Computed values

With DFT-PBEsol, we obtain for CdZnSeO in I2₁2₁2₁ (remark: without LO-TO splitting) a highest phonon wavenumber at q = 0 (without LO–TO splitting) of 483 1/cm.